Relaxed structures from a DFT study of interstitial H near the interface of ZrO2/SiO2 on Si(001)

They can include metastable forms and reference structures, such as a clean host or a free molecule. Learned potentials proposed many of the starting structures, and made any amorphous part.

A periodic cell (H9O260Si244Zr66, charge -1), relaxed in HSE06:
579
Lattice="10.8885 10.8885 0 -10.8885 10.8885 0 1.0815 -0.3679 38.1182" pbc="T T T"
O -7.826 8.259 0.004
O -8.006 13.587 0.175
O 2.889 13.584 0.215
Si 2.012 7.028 0.349
O -2.542 8.085 0.255
Si -1.411 9.249 0.299
Si -6.847 14.731 0.284
Si 4.075 14.698 0.314
O -2.48 19.059 0.264
Si -1.319 20.196 0.341
Si 1.609 1.715 0.421
Si 4.138 9.349 0.436
Si 2.082 17.906 0.398
Si -3.669 6.95 0.517
Si -6.74 9.388 0.47
Si 1.661 12.547 0.472
Si -3.567 17.873 0.491
Si -1.676 3.564 0.641
Si -3.352 12.678 0.615
Si 7.556 12.665 0.598
Si -1.648 14.42 0.685
Si 0.272 8.129 1.562
Si -8.033 10.939 1.646
Si 0.315 19.005 1.584
Si 3.039 5.45 1.715
Si 5.692 8.158 1.733
Si -2.388 10.885 1.749
Si 2.888 10.894 1.674
Si 5.716 13.635 1.689
Si -5.193 13.675 1.674
Si -2.557 5.367 1.827
Si -5.222 8.174 1.786
Si 8.529 10.906 1.771
Si -2.511 16.266 1.823
Si 3.079 16.313 1.754
Si 0.133 2.749 1.879
Si 0.158 13.592 1.903
Si -1.075 6.778 3.016
Si -9.309 9.516 3.033
Si 1.558 9.5 3.03
Si 4.321 12.235 3.017
Si -6.588 12.266 2.998
Si -1.044 17.665 3.032
Si 1.59 4.147 3.086
Si 4.378 6.779 3.119
Si 7.07 9.545 3.062
Si -3.827 9.553 3.084
Si 1.604 15.013 3.1
Si -1.066 1.294 3.238
Si -3.932 4.084 3.188
Si -6.511 6.778 3.163
Si -1.076 12.145 3.231
Si -3.926 14.995 3.168
Si -2.453 8.145 4.4
Si -7.937 8.172 4.422
Si 2.952 8.162 4.402
Si -5.234 10.906 4.408
Si 5.673 10.884 4.416
Si -7.932 13.619 4.401
Si 2.97 13.599 4.411
Si -2.445 19.033 4.392
Si -2.507 2.698 4.477
Si 0.24 5.473 4.461
Si -10.595 10.818 4.522
Si 0.287 10.803 4.529
Si -2.51 13.583 4.454
Si -5.217 16.343 4.548
Si 0.257 16.348 4.471
Si -5.212 5.444 4.569
Si -1.125 4.082 5.806
Si 4.283 4.07 5.823
Si -3.8 6.816 5.834
Si 1.601 6.824 5.801
Si -6.57 9.531 5.792
Si -1.123 9.472 5.83
Si 4.316 9.52 5.785
Si -9.251 12.246 5.813
Si -3.879 12.24 5.801
Si 1.635 12.235 5.814
Si 7.016 12.23 5.811
Si 4.284 14.948 5.836
Si -1.127 14.96 5.797
Si -3.803 17.708 5.822
Si 1.602 17.714 5.811
Si -1.121 20.37 5.82
Si -2.5 10.87 7.137
Si 8.395 10.867 7.145
Si 0.242 2.711 7.16
Si -2.467 5.434 7.198
Si 2.938 5.454 7.161
Si 0.238 8.135 7.193
Si -5.197 8.175 7.166
Si 5.69 8.171 7.163
Si -7.909 10.892 7.189
Si 2.98 10.883 7.186
Si -5.225 13.603 7.164
Si 0.24 13.595 7.156
Si 5.668 13.595 7.171
Si -2.471 16.319 7.185
Si 2.941 16.341 7.167
Si 0.234 19.028 7.191
Si -1.145 1.347 8.505
Si -3.862 4.064 8.527
Si 1.587 4.098 8.518
Si -6.566 6.795 8.519
Si 4.32 6.793 8.517
Si -9.293 9.514 8.524
Si -3.834 9.533 8.53
Si 1.597 9.511 8.526
Si 7.052 9.53 8.529
Si -1.148 12.233 8.501
Si -3.865 14.956 8.523
Si 1.584 14.985 8.516
Si -1.116 6.79 8.569
Si 4.338 12.248 8.552
Si -6.55 12.255 8.552
Si -1.122 17.679 8.561
Si 2.975 2.768 9.869
Si -5.216 5.429 9.89
Si 0.234 5.423 9.918
Si 5.67 5.429 9.89
Si -7.913 8.166 9.886
Si -2.497 8.162 9.908
Si 2.976 8.163 9.888
Si 8.388 8.159 9.907
Si -5.171 10.898 9.897
Si 0.191 10.851 9.856
Si 5.717 10.894 9.899
Si 11.081 10.852 9.858
Si -2.518 13.58 9.881
Si 8.373 13.579 9.886
Si 2.975 13.655 9.866
Si 0.231 16.313 9.911
Si 1.581 1.365 11.105
Si 1.58 12.252 11.102
Si -1.182 4.069 11.229
Si -3.879 6.801 11.249
Si 1.607 6.804 11.248
Si 7.007 6.801 11.248
Si -6.513 9.522 11.226
Si 4.376 9.519 11.228
Si -1.184 14.959 11.224
Si 1.605 17.694 11.243
Si 4.336 4.091 11.303
Si -1.161 9.524 11.295
Si 9.726 9.523 11.292
Si -3.842 12.233 11.316
Si 7.046 12.232 11.317
Si 4.336 14.979 11.3
Si -7.901 10.96 12.434
Si 2.986 10.959 12.432
Si 0.19 2.638 12.468
Si 0.19 13.528 12.463
Si -2.534 5.447 12.608
Si 2.983 5.502 12.64
Si 0.238 8.156 12.608
Si -2.534 16.336 12.604
Si 2.983 16.391 12.634
Si 0.238 19.045 12.605
Si -5.189 8.166 12.661
Si 5.699 8.164 12.664
Si -2.54 10.835 12.726
Si 8.349 10.834 12.727
Si -5.194 13.604 12.69
Si 5.695 13.604 12.69
Si 1.545 4.031 13.741
Si 1.545 14.92 13.736
Si -9.205 9.591 13.77
Si 1.684 9.591 13.771
Si -1.144 6.803 13.962
Si -6.596 12.194 13.963
Si -1.091 12.2 13.958
Si 4.292 12.193 13.961
Si 9.796 12.198 13.961
Si -1.144 17.692 13.958
Si -6.622 6.913 14.078
Si 4.267 6.912 14.084
Si -3.863 15 14.057
Si 7.024 14.998 14.062
Si -3.869 9.465 14.179
Si 7.019 9.464 14.179
Si 2.631 2.509 15.107
Si 0.055 5.164 15.1
Si 2.631 13.398 15.101
Si 0.057 16.055 15.095
Si 0.573 0.169 15.187
Si -2.157 2.95 15.231
Si 0.573 11.059 15.187
Si -2.154 13.843 15.224
Si -7.598 8.769 15.25
Si 3.292 8.77 15.253
Si -5.775 10.39 15.259
Si 5.114 10.391 15.259
Si -5.026 5.759 15.351
Si 5.866 5.756 15.353
Si -2.634 7.835 15.5
Si 8.256 7.833 15.498
O 1.576 1.378 15.624
O 1.575 12.269 15.622
O -1.038 4.067 15.695
O -1.036 14.959 15.691
O -3.812 6.753 15.796
O 7.079 6.751 15.797
H 0.837 5.787 16.189
H 0.84 16.678 16.183
O 3.037 14.207 16.447
O 3.036 3.316 16.454
O 0.33 10.241 16.587
O -2.71 13.084 16.558
O 8.178 13.078 16.567
O 0.329 21.127 16.586
O 2.51 8.661 16.721
H -5.491 10.814 16.66
H 5.398 10.817 16.658
O 2.509 19.545 16.719
O 5.132 5.396 16.76
O 5.123 16.297 16.759
O -1.968 8.1 16.984
O -1.964 18.986 16.98
Si 1.301 9.367 17.569
Si 1.301 20.253 17.568
O -4.415 14.433 17.942
O 6.477 14.451 17.927
Si 2.576 3.39 18.004
O -0.849 5.935 18.036
Si 2.577 14.276 17.997
O -0.844 16.822 18.033
O 1.064 4.007 18.129
Si -3.023 13.616 18.056
Si 7.859 13.62 18.061
O 1.065 14.892 18.125
Si 5.316 4.646 18.172
Si -1.093 7.524 18.238
O 0.35 8.254 18.249
Si 5.311 15.541 18.166
Si -1.092 18.41 18.235
O 0.35 19.142 18.251
O -1.668 3.5 18.529
O -1.667 14.389 18.525
O -8.254 12.803 18.629
O 2.64 12.799 18.619
O 3.825 4.209 18.664
Si -0.393 4.518 18.696
O -8.914 10.272 18.723
O 1.969 10.273 18.727
O 3.823 15.096 18.66
Si -0.39 15.405 18.694
O -3.411 12.408 19.028
O 7.451 12.43 19.046
O -4.967 5.572 19.347
O 5.937 5.57 19.345
Si -8.845 11.65 19.577
Si 2.046 11.654 19.575
O -1.862 7.781 19.666
O -1.868 18.662 19.66
O 0.539 12.138 19.949
O 0.535 1.236 19.955
O -4.261 10.12 20.042
O 6.612 10.126 20.049
O -0.192 4.754 20.269
Si -3.372 11.464 20.326
Si 7.502 11.468 20.334
O -0.186 15.641 20.267
O -1.785 11.156 20.538
O 9.09 11.152 20.519
Si -4.543 5.214 20.873
O -7.973 11.484 20.919
O 2.918 11.492 20.918
Si -4.527 16.106 20.872
Si -0.528 1.029 21.13
O -3.097 4.568 21.146
Si -0.512 11.929 21.135
O -3.084 15.453 21.15
Si -1.71 8.018 21.271
Si -1.703 18.905 21.264
Zr -4.942 8.838 21.368
Zr 5.951 8.839 21.381
O -5.629 15.08 21.503
O 5.254 15.069 21.51
O -4.563 6.684 21.567
O 6.345 6.687 21.565
O -0.522 19.852 21.637
O 3.223 5.788 21.746
O -0.546 8.978 21.666
O -3.847 12.131 21.708
O 7.046 12.122 21.728
O 3.232 16.668 21.76
O -0.884 2.423 21.941
Zr -1.2 4.481 21.886
O 4.103 8.256 21.895
O -0.871 13.319 21.95
Zr -1.185 15.377 21.892
O -6.782 8.255 21.956
O -1.596 6.61 22.115
O -3.063 8.595 22.064
O 7.844 8.598 22.068
O -1.586 17.499 22.115
O 2.838 3.177 22.23
O 1.52 7.713 22.24
O 2.832 14.059 22.239
Si 3.871 4.401 22.268
Si 3.869 15.277 22.283
O 1.52 18.581 22.254
Si 2.994 7.22 22.446
O 0.156 11.197 22.418
O 11.002 11.176 22.421
Si 2.992 18.091 22.472
O -5.539 10.309 22.653
O 5.359 10.302 22.68
Zr -7.769 11.941 22.841
Zr 3.119 11.946 22.841
O 0.362 4.826 23.215
Zr 0.668 9.252 23.208
O 0.373 15.704 23.24
Zr 0.661 20.125 23.208
Zr -3.338 6.66 23.396
O -8.338 9.975 23.359
O 2.569 9.979 23.366
Zr -3.325 17.557 23.397
Zr -4.333 11.776 23.61
Zr 6.558 11.772 23.633
O 4.857 12.849 23.678
O -6.028 12.857 23.667
O 1.566 1.839 23.788
O 1.585 12.731 23.831
O 3.829 4.631 23.917
O -4.446 5.049 23.931
O 3.832 15.503 23.935
O -4.443 15.947 23.919
Zr -0.488 1.557 24.046
O -2.062 4.902 24.007
O -2.056 15.793 24.011
O 3.331 7.253 24.112
O -5.032 7.647 24.128
O 5.862 7.659 24.112
Zr -0.475 12.462 24.056
O -2.5 12.917 24.085
O 8.386 12.915 24.092
O 3.323 18.116 24.135
Zr 1.824 3.854 24.229
Zr -6.483 9.231 24.226
Zr 4.407 9.242 24.252
Zr 1.831 14.74 24.271
Zr -0.496 6.053 24.817
O 0.543 7.861 24.765
O 10.608 10.637 24.842
O -0.277 10.653 24.833
Zr -0.492 16.931 24.843
O 0.549 18.735 24.774
O -2.194 7.477 24.852
O -2.184 18.358 24.867
O -4.691 10.19 24.974
O 6.199 10.189 25.015
Zr 5.008 5.969 25.078
Zr -3.406 14.541 25.128
Zr 7.485 14.539 25.145
Zr 5.009 16.849 25.098
O -7.209 11.229 25.161
O 3.682 11.23 25.19
O 0.082 3.095 25.33
O 0.091 13.989 25.365
O 1.348 5.507 25.534
O -4.335 12.601 25.617
O 6.554 12.607 25.629
O 1.354 16.391 25.568
Zr -6.38 13.108 25.817
Zr 4.514 13.106 25.834
O 2.686 3.032 25.946
O 2.693 13.936 26.01
O -5.328 14.931 26.027
O 5.567 14.931 26.046
Zr 2.107 7.341 26.127
O -7.21 8.789 26.128
O 3.684 8.788 26.146
Zr 2.116 18.221 26.141
O -4.211 6.298 26.436
O 6.673 6.297 26.427
O 3.716 6.053 26.6
O -2.322 9.809 26.602
O 8.574 9.792 26.628
O 3.735 16.944 26.635
O -1.141 6.032 26.689
O -1.134 16.909 26.715
Zr -2.615 7.625 26.866
Zr 8.271 7.607 26.881
Zr 10.489 10.446 26.913
Zr -0.403 10.455 26.911
Zr -4.112 10.691 26.856
Zr 6.771 10.662 26.905
O 1.439 0.799 26.967
O -2.917 3.782 27.041
O 1.255 9.163 26.989
Zr -7.895 10.485 27.023
Zr 2.986 10.489 27.042
O 1.441 11.707 26.987
O -2.925 14.667 27.021
O 1.248 20.03 27.002
Zr 0.906 2.743 27.235
O -0.986 12.388 27.161
O 9.903 12.376 27.16
Zr 0.91 13.643 27.289
O -6.21 11.788 27.438
O 4.695 11.796 27.463
O 6.515 8.822 27.72
O -4.418 8.863 27.677
Zr -4.404 4.944 28.014
Zr -4.422 15.812 27.998
O -0.945 7.993 28.094
O -0.943 18.842 28.143
O 1.855 6.896 28.162
O 1.881 17.782 28.195
O -0.512 3.959 28.311
O -3.671 12.06 28.299
O 7.255 12.062 28.293
O 2.248 3.733 28.386
O -0.54 14.85 28.366
Zr -2.039 13.397 28.547
O 2.226 14.681 28.469
Zr 3.315 5.471 28.599
Zr 8.886 13.412 28.556
O -6.004 14.562 28.557
O 4.9 14.582 28.577
Zr 3.346 16.377 28.646
O -2.892 6.237 28.664
O -2.909 17.111 28.669
Zr -0.961 5.908 28.863
Zr -0.975 16.796 28.896
O -5.692 6.42 28.977
O 5.171 6.379 28.956
O -8.128 9.707 28.997
O 2.734 9.741 29.017
O 10.59 10.34 29.011
O -0.302 10.382 28.983
Zr 0.785 8.557 29.122
Zr 0.806 19.416 29.129
Zr -5.341 12.78 29.347
Zr 5.599 12.804 29.345
O 0.821 1.884 29.489
Zr -5.12 8.363 29.525
O 0.878 12.798 29.513
O -3.619 14.404 29.55
Zr 5.821 8.27 29.57
O 7.276 14.362 29.558
O -5.519 10.527 29.787
O 5.442 10.495 29.778
O -7.226 12.411 29.998
O 3.729 12.427 30.035
O 0.087 6.997 30.227
Zr 2.26 2.992 30.336
O 0.124 17.861 30.271
O 2.692 5.112 30.42
O 9.198 12.74 30.439
O -1.68 12.764 30.413
Zr 2.323 13.866 30.381
O 2.903 16.008 30.532
O -3.534 8.332 30.565
Zr 3.651 10.374 30.642
O 7.361 8.12 30.678
Zr -7.322 10.389 30.657
Zr -0.034 11.403 30.742
Zr 10.847 11.38 30.74
O -1.407 4.628 30.898
O -6.474 8.512 31.028
O 4.418 8.476 30.979
O 0.797 9.414 31.019
O 0.916 20.263 31.033
O -1.395 15.541 31.064
O -5.095 13.388 31.39
O 5.832 13.409 31.418
Zr 7.894 14.123 31.586
Zr -3.048 14.198 31.569
O 1.893 0.865 31.764
O 0.968 3.678 31.796
O 1.904 11.821 31.782
O 1.058 14.645 31.84
O 3.441 3.41 32.15
Si -0.366 4.515 32.123
Si -3.229 8.483 32.145
Si 7.694 8.355 32.24
Si -0.307 15.421 32.243
O -3.808 4.942 32.284
Zr 0.202 7.94 32.339
O 3.506 14.295 32.256
O 2.206 7.349 32.432
O -1.804 7.879 32.424
O 9.827 10.929 32.42
O -1.052 11.007 32.434
O -3.921 15.767 32.402
Zr 0.293 18.824 32.371
O 2.44 18.137 32.452
O -1.684 18.806 32.486
Zr 2.475 5.293 32.559
O 4.332 6.022 32.633
O 7.401 9.908 32.578
O -3.481 10.016 32.583
Si -6.139 13.53 32.643
Zr 2.539 16.112 32.648
O 0.223 5.861 32.747
O 3.194 9.855 32.732
Si 4.818 13.492 32.696
O 7.791 12.565 32.811
O -3.065 12.676 32.818
O 0.365 16.769 32.821
O -4.431 7.624 32.927
O -7.699 9.861 32.854
O -6.692 12.04 33.018
O 4.246 12.011 33.037
O 6.56 7.496 33.108
Zr 4.031 7.868 33.059
Zr -6.766 8.001 33.111
Si 8.379 11.102 33.111
Si -2.494 11.206 33.121
Si -8.184 11.38 33.144
Si 2.74 11.35 33.118
O 4.741 16.834 33.101
O -1.145 3.6 33.265
Si -4.51 5.963 33.278
O -0.962 14.518 33.436
Si 6.678 5.889 33.623
O -5.539 14.184 34.005
O 5.442 14.165 34.048
O 0.218 8.788 34.141
O 0.482 19.706 34.158
O 1.907 0.795 34.484
O 2.002 11.559 34.51
O -2.843 16.681 34.49
O 2.358 5.203 34.553
H 5.63 5.717 34.616
O 2.488 16.167 34.617
O -3.707 5.889 34.699
O 8.323 10.946 34.743
O -2.559 11.079 34.75
Si -0.9 3.449 34.912
O 3.448 7.562 34.962
O 3.664 18.507 35.011
Si -0.714 14.323 35.055
O 0.615 2.884 35.285
O 0.747 13.633 35.373
O 3.485 2.511 35.549
O -1.271 4.911 35.485
O -1.635 7.471 35.481
O 8.816 13.391 35.461
Si -5.786 13.696 35.542
Si 1.95 1.95 35.629
Si 2.433 6.442 35.576
Si -0.146 8.162 35.566
O 3.557 13.317 35.569
O -2.011 13.508 35.565
Si 5.164 13.623 35.573
O -1.266 18.404 35.598
Si 0.153 19.18 35.638
Si -2.409 6.068 35.672
O 6.258 12.414 35.713
O -4.623 12.544 35.708
Si 2.055 12.687 35.676
O -0.772 15.788 35.739
Si -1.917 16.95 35.749
Si 2.66 17.388 35.654
Si 7.869 12.111 35.759
Si -3.01 12.236 35.777
O 0.95 7.028 35.894
O 1.27 18.103 36.048
O -0.09 9.22 36.831
O 5.482 14.619 36.831
O -5.478 14.7 36.803
O 0.099 20.237 36.9
O 1.874 1.254 37.099
O 2.848 5.89 37.062
O 1.984 11.981 37.136
O 3.057 16.743 37.098
O -2.796 16.896 37.123
O -3.025 5.99 37.179
H 5.849 9.579 37.349
O -2.708 11.715 37.271
O 8.211 11.659 37.266
H -0.117 3.629 37.433
H -5.003 9.59 37.382
H -0.03 14.427 37.489
O 4.128 7.861 38.079
